PBEsol gives t-phase HfO2 (space group P42/nmc) with 6.25 cation% Al and 3.12 cation% W (fully relaxed, single Hf29Al2WO64 SQS) (remark: not checked against measurements; the tetragonal cell is distorted, and is tetragonal only on average) a mean optical permittivity of 5.07. r2SCAN on r2SCAN+rVV10 geometries gives a free-standing (101) film of 6 cation layers cut from tetragonal (P42/nmc) Hf0.5Zr0.5O2 (indexed on a 3.6 × 3.6 × 5.2 Å cell, Hf and Zr in alternate planes, bare, doped with 2 Ga for Hf and 1 O vacancy per 45 Å² cell, dopants in the second cation layer) (remark: the same calculation in r2SCAN+rVV10 missed its lab check; the doped film is only metastable; the doped film is only metastable with the dopants in the middle) a segregation energy from the film's middle (negative if favorable) of -0.371 eV per Ga. transition-state theory on HSE06-D3(BJ)//r2SCAN+rVV10 with a ωB97M-V cluster correction predicts that the reaction N-H* + Ta(NtBu)(NMe2)3 → N-Ta(NtBu)(NMe2)2* + HNMe2 (first ligand exchange) on β-Si3N4(0001) (NH2: 6.0/nm², NH: 6.0/nm²) (cell area 1.50 nm²) (remark: r2SCAN+rVV10 missed its lab check on barriers) has a log10 of the rate constant of crossing the barrier in s⁻¹ (from the adsorbed state, 100 °C) of 3.6, a log10 of the rate constant of crossing the barrier in s⁻¹ (from the adsorbed state, 200 °C) of 5.5, a log10 of the rate constant of crossing the barrier in s⁻¹ (from the adsorbed state, 300 °C) of 6.7 and a log10 of the rate constant of crossing the barrier in s⁻¹ (from the adsorbed state, 400 °C) of 7.6. one-shot HSE06 on r2SCAN+rVV10 orbitals and geometries predicts that a polar o-phase (Pca21) HfO2 (101) film with 8 layers of metal ions and vacuum on both sides (polar c axis, +1.5% in-plane biaxial strain, unpassivated) (remark: not checked against measurements; it may have no barrier to the lower form; only metastable; the k-mesh can miss a band edge) has an electron affinity (polarization's negative face) of 3.18 eV and a calculated band gap (counting any surface states) of 4.3 eV. HSE06 on r2SCAN geometries predicts that an O atom (bonded to 1 Ga and 2 Zn; 2.77 Å from the defect) at an O vacancy holding one H (charge +1; as H on metal; the missing O was bonded to 1 Ga and 3 Zn; nearest metals Zn at 1.8 Å, Zn at 2.0 Å, Zn at 2.3 Å, Ga at 2.9 Å and Zn at 3.4 Å) in amorphous In-Ga-Zn-O (In:Ga:Zn = 2:1:3) (remark: such values missed their lab check; a learned potential made the glass) has a quadrupole coupling C_Q of ¹⁷O of 4.31 MHz. PBEsol predicts that the band of the O-H stretch of weakly hydrogen-bonded OH bonded to Si (the lower in wavenumber of 2 such; 3 modes per cell) at the reacting site before the step O-H* + Hf(OiPr)4 → O-Hf(OiPr)3* + iPrOH on Q³ α-cristobalite SiO2(101) surface (4.9 SiOH nm⁻²) (1.6 nm² surface cell) (remark: not checked against measurements) has an infrared intensity (per cell, field normal to the surface) of 43 km/mol. HSE06 predicts that F on the N site adjacent to Fe on the Ga site (F_N–Fe_Ga) in wurtzite gallium(III) nitride (P6_3mc, #186) (+2 charge state, S = 5/2, symmetry close to Cs) has a net spin on all the F atoms of 0.06 electrons, a net spin on all the Fe atoms of 4.14 electrons, a net spin on all the Ga atoms of 0.10 electrons and a net spin on all the N atoms of 0.70 electrons. rev-vdW-DF2 predicts that a single Nb_Si defect 4.1 Å beneath the Si-terminated NbSi2(10-12) surface has a height of Nb above the clean surface's top atoms of -3.99 Å, a displacement of Nb from the lattice site of 0.22 Å, a distance from Nb to the nearest Si of 2.67 Å, a distance from Nb to the nearest Nb of 2.70 Å, a Bader charge of Nb of 0.58 e and a largest displacement of a host atom of 0.25 Å. PBEsol ΔSCF on r2SCAN+rVV10 geometries predicts that a Cl atom (bonded to Mo, and to La of the surface; accepting 2 H bonds from O) of intact adsorbed MoO2Cl2 on hydroxylated (0001) surface of hexagonal La2O3 with 10.0 OH groups per nm² (adsorbate coverage of 0.83 per nm²) (remark: its lab check passed, but had no case like this; one of several forms of this termination; the surface is metastable, as it has a lower form; partly dissociated, with a bond stretched by over 18%; a bond of the surface opens; a little less sure, as it converged slowly) has a core-level Cl 2p3/2 binding energy (from the vacuum level of the adsorbate-free surface, calibrated to one measured line) of 201.90 eV. HSE06 ΔSCF on r2SCAN geometries gives Hf on the Al site adjacent to Y on the Al site (Hf_Al–Y_Al) in sapphire (aluminium oxide) (charge +1, atom: O with 2 Al at 1.87 to 1.88 Å, 1 Hf at 2.09 Å and 1 Y at 2.36 Å, 2.1 Å from the defect) (remark: such values missed their lab check) a core-level O 1s binding-energy shift (relative to the perfect crystal) of 0.20 eV. r²SCAN predicts that Pd on the Li site (Pd_Li) in ferroelectric LN (R3c, #161) (remark: this charge state isn't settled) has a Bader charge of the Pd atom (defect charge +5) of 1.67 e and a Bader charge of the Pd atom (defect charge +4) of 1.61 e. HSE06 predicts that Be on the Ga site adjacent to F on the O site (Be_Ga–F_O) in β-gallia (C2/m, #12) (charge +1, spin 1/2, on the Ga site with 4 O at a mean 1.84 Å and the O site with 3 Ga at a mean 1.91 Å, about C1 symmetry, nucleus: Ga with 4 O at 1.83 to 1.87 Å, 3.25 Å from the atom with the most spin) (remark: the isotropic part lacks core polarization) has a principal ⁶⁹Ga hyperfine value (smallest in size) of -23.4 MHz, a principal ⁶⁹Ga hyperfine value (middle in size) of -24.8 MHz and a principal ⁶⁹Ga hyperfine value (largest in size) of -25.2 MHz. r2SCAN molecular dynamics predicts that the Si primary knock-on atom (PKA) in SiGe (F-43m, #216) (4 Ge nearest neighbours, 144-atom supercell, 0 K) (remark: not checked against measurements) has a mean threshold displacement energy (for any lasting damage, over 6 random directions) of 17.2 eV, a lowest threshold displacement energy (for any lasting damage, of 10 directions tried) of 9.52 eV, a mean threshold displacement energy (for a Frenkel pair, not necessarily of the struck atom, over 6 random directions) of 24.9 eV and a lowest threshold displacement energy (for a Frenkel pair, not necessarily of the struck atom, of 10 directions tried) of 9.52 eV. PBEsol on HSE06 geometries predicts that Fe on the Y site (Fe_Y) in cubic yttrium(III) oxide (charge +1, spin 2, on the Y site with 6 O at a mean 2.28 Å, about Ci symmetry, nucleus: Y with 6 O at 2.22 to 2.39 Å, 3.43 Å from the atom with the most spin, mean of 2 alike) has a net spin on the atom (in its Voronoi cell) of 0.006 electrons. r2SCAN+rVV10 predicts that monoclinic Hf0.5Zr0.5O2 (P21/c) alloyed with Sc and P at 9.38% and 9.38% of the metal sites, respectively (fully relaxed, single Hf13Zr13Sc3P3O64 SQS) has a monoclinic angle of 101.1 degrees and a volume per cation site of 34.99 Å³. r2SCAN with half a core hole gives the mean spectrum of 64 random O atoms in indium gallium oxide (amorphous, 3 In per 1 Ga) (defect-free model, absolute energies fixed by the experimental peak of ZnO, 1 eV broadening applied) (remark: such values missed their lab check; a learned potential made the glass) an onset of the O K-edge absorption (where the cross-section reaches 0.25 Mb) of 531.67 eV, a centroid of the O K-edge absorption (over 528 to 548 eV) of 538.60 eV, a peak energy of the O K-edge absorption (1st of 2 peaks) of 534.0 eV and a peak energy of the O K-edge absorption (2nd of 2 peaks) of 538.5 eV.